Computed values

* HfSn3O8 (#111), under 6 GPa: DFT-PBEsol electron band mass 0.24 mₑ
* In2GaP3 (#36): DFT (LDA) electron band mass 0.05 mₑ
* InAlGaP3 (#8): DFT-PBE electron band mass 0.20 mₑ
* K3TaO8 (I-42m): WC electron band mass 1.51 mₑ
* Cd3ZnTe4 (P3m1): DFT-PBE electron band mass 0.06 mₑ
* YScGaN3 (I4mm), on the lattice of YScAlN3: optB86b-vdW electron band mass 0.26 mₑ
* γ-tungsten(VI) oxide: DFT-PBEsol (remark: doubtful) electron band mass 0.44 mₑ; vs experiment: electron mass = 0.9 m_e (298 K, approximate value)
* Pb2HfTiO6 (R3m): MS2 (remark: doubtful) electron band mass 1.20 mₑ
* tungsten sulfoselenide (WSeS) (#187), (0001) plane strained biaxially by +2.4%, remaining dimensions unchanged: PBE+D3(BJ) electron band mass 0.42 mₑ
* BaSrHfPbO6 (#216): DFT-PBEsol electron band mass 0.32 mₑ
* KLiTa2O6 (R3), +2.4% biaxial strain in the (0001) plane, other dimensions held: rev-vdW-DF2 electron band mass 0.81 mₑ
* Cd2ZnSeTe2 (#44), ε_biax = +1% in the (100) plane: GLLB-SC electron band mass 0.08 mₑ